{"formula": "LaCu2InGe", "sg": "P4/nmm", "xc": "r²SCAN", "electronic density of states near the Fermi level (within about 0.2 eV) [states/eV per atom]": 0.394}
{"formula": "Ag2Sn (100) surface", "sg": "I4/mmm", "case": "3.6 Å film", "xc": "GGA-PBEsol", "remark": "doubtful", "electronic density of states near the Fermi level (within about 0.2 eV) [states/eV per atom]": 0.578}
{"formula": "BaAg2AlSe4", "sg": "I222", "xc": "HSE06", "electronic density of states near the Fermi level (within about 0.2 eV) [states/eV per atom]": 0.299}
{"formula": "Ba3Sr", "sg": "P-6m2", "case": "(11-20) surface, 6.4 Å film", "xc": "GGA-PBEsol", "electronic density of states near the Fermi level (within about 0.2 eV) [states/eV per atom]": 1.671}
{"formula": "YbGa", "sg": "Pm-3m", "case": "(110) surface, 10.0 Å film", "xc": "r²SCAN", "remark": "doubtful: two programs disagree under PBEsol", "electronic density of states near the Fermi level (within about 0.2 eV) [states/eV per atom]": 0.526}
{"formula": "PdAl3 (100) surface", "sg": "Pnma", "case": "6.7 Å film", "xc": "BEEF-vdW", "electronic density of states near the Fermi level (within about 0.2 eV) [states/eV per atom]": 0.207}
{"formula": "Zr2PS2", "sg": "R-3m", "xc": "BEEF-vdW", "electronic density of states near the Fermi level (within about 0.2 eV) [states/eV per atom]": 0.395, "G_H [GPa]": 20.12, "E_Hill [GPa]": 50.89, "C11 [GPa]": 140.8, "C12 [GPa]": 37.26, "C13 [GPa]": 8.77}
{"formula": "HfTi4N4 (001) surface", "sg": "I4/m", "case": "6.3 Å film", "xc": "EV93", "electronic density of states near the Fermi level (within about 0.2 eV) [states/eV per atom]": 0.406}
{"formula": "TiV3 (110) surface", "sg": "Cmcm", "case": "9.9 Å film", "xc": "HSE06", "electronic density of states near the Fermi level (within about 0.2 eV) [states/eV per atom]": 0.817}
{"formula": "Ca4SnP (101) surface", "sg": "P4/mmm", "case": "4.1 Å film", "xc": "HISS+SOC", "electronic density of states near the Fermi level (within about 0.2 eV) [states/eV per atom]": 0.535}
{"formula": "Y3Co2Zn (110) surface", "sg": "P4/mmm", "case": "4.7 Å film", "xc": "GGA-PBEsol", "electronic density of states near the Fermi level (within about 0.2 eV) [states/eV per atom]": 1.192, "spin polarization ratio near the Fermi energy [%]": -24.63, "highest spin magnetic moment among all atomic sites [Bohr magnetons]": 0.434}
{"formula": "LuAuSi", "sg": "P-6m2", "xc": "HSE06", "electronic density of states near the Fermi level (within about 0.2 eV) [states/eV per atom]": 0.137}